DFT results

Ga2Ir2Y3 (Pbcm)
functional: r²SCAN
average Bader charge of Y: 1.63 e
average Bader charge of Ir: -1.93 e
average Bader charge of Ga: -0.52 e

Al4Au4Mg5 (I4/m)
functional: r²SCAN
formation energy from the elements: -0.4 eV atom⁻¹

PuGa4 (Imma)
functional: r²SCAN
C_abs/V of a small sphere in water (400–700 nm): 9.3 μm²/μm³
C_abs/V of a small sphere in water (700–1350 nm): 2.7 μm²/μm³

Rb2CaHgF6 (Fm-3m)
functional: r²SCAN
shortest Ca–F distance: 2.21 Å
shortest Hg–F distance: 2.28 Å
shortest Rb–F distance: 3.18 Å